Simulation summary

Within r²SCAN, SrMg₅Ga₂ (Immm, no. 71) is found to have an unscreened free-electron (Drude) plasma energy of 4.55 eV, a lowest of the three principal unscreened plasma energies of 4.44 eV, an energy of the lowest-lying plasmon of 11.37 eV, a −ε_1/ε_2 at 633 nm of 0.31, a solar absorptance α_s (opaque) of 36 % and a daylight transmission at 10 nm thickness of 18 %.
Within r²SCAN, Mg₅Ag₄Zn₂ (P1̄, no. 2) is found to have an unscreened free-electron (Drude) plasma energy of 7.12 eV, a lowest of the three principal unscreened plasma energies of 6.47 eV, an energy of the lowest-lying plasmon of 9.89 eV, a −ε_1/ε_2 at 633 nm of 0.43, a solar absorptance α_s (opaque) of 24 % and a daylight transmission at 10 nm thickness of 15 %.
Ca₂Pt₃Al₄Ge (P4̄m2, no. 115) was studied in r²SCAN, where its unscreened free-electron (Drude) plasma energy equals 5.18 eV, its lowest of the three principal unscreened plasma energies equals 3.02 eV, its energy of the lowest-lying plasmon equals 14.45 eV, its −ε_1/ε_2 at 633 nm equals 0.52, its solar absorptance α_s (opaque) equals 31 % and its daylight transmission at 10 nm thickness equals 25 %.
Within r²SCAN, Sr2CaZn3 (P4/mmm) is found to have an unscreened free-electron (Drude) plasma energy of 5.02 eV, a lowest of the three principal unscreened plasma energies of 4.56 eV, an energy of the lowest-lying plasmon of 9.49 eV, a −ε_1/ε_2 at 633 nm of 0.58, a solar absorptance α_s (opaque) of 31 % and a daylight transmission at 10 nm thickness of 40 %.